compound & space group & case & functional & remark & result \\
\hline
HfSiO4 & I41/amd & Ge on Hf's site, in its lowest form at each charge & HSEsol & the supercell may bias an open shell's anisotropy; not checked against measurements & strain derivative of the defect formation energy, dE_f/dε, for biaxial tension in the (001) plane, q = +1, E$_{F}$ at the VBM 315 meV/%; lowest slope of formation energy vs. tensile strain among defect orientations, uniaxial stress along [100], charge +1, Fermi level at the valence band maximum 129 meV/%; maximum strain derivative of the defect formation energy over orientations, uniaxial tension along [100], charge state +1, Fermi level at the VBM 169 meV/% \\
InGaZnO$_{4}$ (indium gallium zinc oxide) & P2/m & vacancy on the In sublattice, ordered cation sublattice, most stable configuration taken separately for each charge state & hybrid DFT (HSE06) & not checked against measurements & strain derivative of the defect formation energy, dE_f/dε, for biaxial tension in the (001) plane, q = -3, E$_{F}$ at the VBM -83 meV/%; dE_f/dε (uniaxial stress ∥ [100], tensile ε > 0, q = -3, E$_{F}$ = E$_{VBM}$) -11 meV/% \\
ordered Hf$_{0.5}$Zr$_{0.5}$O$_{2}$ & Pc & substitutional F on the O site complexed with substitutional N on the O site, ordered alloy, ground-state structure in each charge state & DD-r2SCAN & the supercell may bias an open shell's anisotropy; not checked against measurements & strain derivative of the defect formation energy, dE_f/dε, for biaxial tension in the (001) plane, q = -1, E$_{F}$ at the VBM -52 meV/%; dE_f/dε (uniaxial stress ∥ [100], tensile ε > 0, q = -1, E$_{F}$ = E$_{VBM}$) 30 meV/% \\
alpha-quartz GeO$_{2}$ & P3$_{1}$21 & substitutional Hf on the Ge site, most stable configuration of each charge state & hybrid DFT (HSE06) & the supercell may bias an open shell's anisotropy; not checked against measurements & strain derivative of the defect formation energy, dE_f/dε, for biaxial tension in the (001) plane, q = +1, E$_{F}$ at the VBM -43 meV/%; lowest slope of formation energy vs. tensile strain among defect orientations, uniaxial stress along [100], charge +1, Fermi level at the valence band maximum -36 meV/%; maximum strain derivative of the defect formation energy over orientations, uniaxial tension along [100], charge state +1, Fermi level at the VBM 18 meV/% \\
hexagonal La$_{2}$O$_{3}$ & - & substitutional Al on the La site complexed with interstitial O, most stable configuration of each charge state & DFT (r2SCAN) & the supercell may bias an open shell's anisotropy; not checked against measurements & strain derivative of the defect formation energy, dE_f/dε, for biaxial tension in the (001) plane, q = +1, E$_{F}$ at the VBM 222 meV/%; lowest slope of formation energy vs. tensile strain among defect orientations, uniaxial stress along [100], charge +1, Fermi level at the valence band maximum -30 meV/%; maximum strain derivative of the defect formation energy over orientations, uniaxial tension along [100], charge state +1, Fermi level at the VBM 86 meV/% \\
cubic In$_{2}$O$_{3}$ & - & substitutional F on the O site complexed with F in an interstitial position, most stable configuration of each charge state & HSEsol & the supercell may bias an open shell's anisotropy; not checked against measurements & lowest (most negative or least positive) strain derivative of the formation energy among defect orientations, (001) biaxial tension, charge state +1, Fermi level at the valence band maximum -127 meV/%; biaxial strain coefficient of the defect formation energy ((001) plane, tensile positive), highest value over all orientations, charge state +1, Fermi energy at the valence-band edge -80 meV/%; lowest slope of formation energy vs. tensile strain among defect orientations, uniaxial stress along [110], charge +1, Fermi level at the valence band maximum -86 meV/%; maximum strain derivative of the defect formation energy over orientations, uniaxial tension along [110], charge state +1, Fermi level at the VBM 0 meV/% \\
tetragonal rutile SnO$_{2}$ & - & substitutional Ga on the Sn site, most stable configuration of each charge state & HSEsol & the supercell may bias an open shell's anisotropy; not checked against measurements & slope of the defect formation energy versus biaxial strain in the (001) plane (tensile positive) for charge state 0 33 meV/%; strain derivative of the defect formation energy under uniaxial tension along [100], charge state 0 6 meV/% \\
HfO2 & Pca21 & Al on Hf's site next to N on O's site, in its lowest form at each charge & DFT (r2SCAN) & the supercell may bias an open shell's anisotropy; not checked against measurements & strain derivative of the defect formation energy, dE_f/dε, for biaxial tension in the (001) plane, q = +1, E$_{F}$ at the VBM -6 meV/%; dE_f/dε (uniaxial stress ∥ [100], tensile ε > 0, q = +1, E$_{F}$ = E$_{VBM}$) 4 meV/% \\